Simulation summary

Q: What does r²SCAN give for near-interfacial V_O defect with one Cl atom added, a-SiO2 on a-InGaZnO4 (a-InGaZnO4 side of interface 2, d = 1.2 Å) (remark: one site in one model; an unsure charge correction; not checked against measurements)?
A: The binding energy (positive if bound) relative to a free Cl atom (charge -1 before and after) is 3.08 eV.

Q: What does HSE06 give for an O vacancy with added Cl near the interface of amorphous Al2O3 on amorphous InGaZnO4 (1.2 Å into the amorphous Al2O3 from interface 1) (remark: one site in one model; includes a wider rearrangement of the stack; not checked against measurements)?
A: The binding energy (positive if bound) relative to a free Cl atom (charge +1 before and after) is 3.83 eV.

Task: estimate the HSE06 result for a Si dangling bond (backed by two O and one Ge) with added Cl near the interface of SiO2 on Ge(001) (1.1 Å into the amorphous SiO2 from interface 2) (remark: one site in one model; a nearby site is lower; a lower state of another sort isn't counted; the site was built around H, so may be tight; a lower structure may be missing; not checked against measurements).
Answer: binding energy (positive if bound) relative to a free Cl atom (charge 0 before and after) 4.27 eV

Q: What does HSE06 give for a V_O–Cl complex near the a-Al2O3/bixbyite In2O3(001) interface (a-Al2O3 side of interface 1, d = 5.2 Å) (remark: one site in one model; a nearby site is lower; a lower state of another sort isn't counted; a lower structure may be missing; not checked against measurements)?
A: The binding energy (positive if bound) relative to a free Cl atom (Fermi level at the VBM of bixbyite In2O3) is 0.88 eV and the binding energy (positive if bound) relative to a free Cl atom (Fermi level at mid-gap of bixbyite In2O3) is 2.18 eV.

Task: estimate the HSE06 result for a Ga dangling bond (backed by three N) with added Cl near the interface of Al2O3 on Al0.25Ga0.75N(0001) (0.8 Å inside Al0.25Ga0.75N from interface 1, Al2O3/Al0.25Ga0.75N on the (0001) Ga face) (remark: one site in one model; the site was built around H, so may be tight; a lower structure may be missing; the passivant also bonds to other atoms; not checked against measurements).
Answer: binding energy (positive if bound) relative to a free Cl atom (Fermi level at the VBM of Al0.25Ga0.75N) 0.22 eV

Task: estimate the r²SCAN result for a Si dangling bond (backed by three Si, a centre of the Pb family) with added Cl near the interface of SiO2 on Si(001), model 3 (0.9 Å on the silicon side of interface no. 1) (remark: one site in one model; the site was built around H, so may be tight; a lower structure may be missing; not checked against measurements).
Answer: binding energy (positive if bound) relative to a free Cl atom (charge 0 before and after) 3.96 eV, binding energy (positive if bound) relative to a free Cl atom (Fermi level at the VBM of Si) 3.96 eV, binding energy (positive if bound) relative to a free Cl atom (Fermi level at mid-gap of Si) 3.96 eV and binding energy (positive if bound) relative to a free Cl atom (Fermi level at the CBM of Si) 3.80 eV

Task: estimate the r²SCAN result for a Si dangling bond (backed by two N and one O) with added Cl near the interface of Si4O5N2 on Si(001) (a-Si4O5N2 side of interface 1, d = 1.9 Å) (remark: one site in one model; the site was built around H, so may be tight; a lower structure may be missing; not checked against measurements).
Answer: binding energy (positive if bound) relative to a free Cl atom (charge 0 before and after) 4.46 eV, binding energy (positive if bound) relative to a free Cl atom (Fermi level at the VBM of Si) 3.77 eV, binding energy (positive if bound) relative to a free Cl atom (Fermi level at mid-gap of Si) 4.15 eV and binding energy (positive if bound) relative to a free Cl atom (Fermi level at the CBM of Si) 4.46 eV

Q: What does r²SCAN give for a C dangling bond with three Si neighbors and an added Cl atom near the polar 4H-SiC/SiO2 interface (d = 1.0 Å into 4H-SiC, interface 2: SiO2/C-face 4H-SiC(000-1)) (remark: one site in one model; the site was built around H, so may be tight; a lower structure may be missing; not checked against measurements)?
A: The binding energy (positive if bound) relative to a free Cl atom (charge 0 before and after) is 1.78 eV, the binding energy (positive if bound) relative to a free Cl atom (Fermi level at the VBM of 4H-SiC) is 1.78 eV, the binding energy (positive if bound) relative to a free Cl atom (Fermi level at mid-gap of 4H-SiC) is 1.78 eV and the binding energy (positive if bound) relative to a free Cl atom (Fermi level at the CBM of 4H-SiC) is 0.55 eV.

Task: estimate the HISS result for a Ga dangling bond (backed by two As and one O) with added Cl near the interface of Al2O3 on cation-terminated In0.5Ga0.5As(001) (In0.5Ga0.5As side, 0.4 Å from interface 1, i.e. the upper (001) face of In0.5Ga0.5As with cation termination meeting Al2O3) (remark: one site in one model; the site was built around H, so may be tight; a lower structure may be missing; not checked against measurements).
Answer: binding energy (positive if bound) relative to a free Cl atom (charge 0 before and after) 3.99 eV, binding energy (positive if bound) relative to a free Cl atom (Fermi level at the VBM of In0.5Ga0.5As) 2.98 eV, binding energy (positive if bound) relative to a free Cl atom (Fermi level at mid-gap of In0.5Ga0.5As) 3.40 eV and binding energy (positive if bound) relative to a free Cl atom (Fermi level at the CBM of In0.5Ga0.5As) 3.82 eV

Task: estimate the r²SCAN result for a near-interface Ge DB (three Ge back bonds) with extra Cl in Al2O3/Ge(001) (d = 0.5 Å into Ge, interface 2: lower Ge(001)/Al2O3) (remark: one site in one model; the site was built around H, so may be tight; a lower structure may be missing; not checked against measurements).
Answer: binding energy (positive if bound) relative to a free Cl atom (charge 0 before and after) 2.74 eV, binding energy (positive if bound) relative to a free Cl atom (Fermi level at the VBM of Ge) 2.61 eV, binding energy (positive if bound) relative to a free Cl atom (Fermi level at mid-gap of Ge) 2.48 eV and binding energy (positive if bound) relative to a free Cl atom (Fermi level at the CBM of Ge) 2.35 eV

Task: estimate the r²SCAN result for a near-interface Ge DB (three Ge back bonds) with extra Cl in HfO2/Ge(001) (d = 0.6 Å into Ge, interface 2: lower Ge(001)/HfO2) (remark: one site in one model; the site was built around H, so may be tight; a lower structure may be missing; the passivant also bonds to other atoms; includes a wider rearrangement of the stack; not checked against measurements).
Answer: binding energy (positive if bound) relative to a free Cl atom (charge 0 before and after) 3.75 eV, binding energy (positive if bound) relative to a free Cl atom (Fermi level at the VBM of Ge) 3.51 eV, binding energy (positive if bound) relative to a free Cl atom (Fermi level at mid-gap of Ge) 3.38 eV and binding energy (positive if bound) relative to a free Cl atom (Fermi level at the CBM of Ge) 3.25 eV

Task: estimate the HISS result for a Ga dangling bond (backed by three N) with added Cl near the interface of Al2SiO5 on GaN(0001) (0.8 Å inside GaN from interface 1, Al2SiO5/GaN on the (0001) Ga face) (remark: one site in one model; the site was built around H, so may be tight; a lower structure may be missing; the passivant also bonds to other atoms; includes a wider rearrangement of the stack; not checked against measurements).
Answer: binding energy (positive if bound) relative to a free Cl atom (Fermi level at the VBM of GaN) 1.15 eV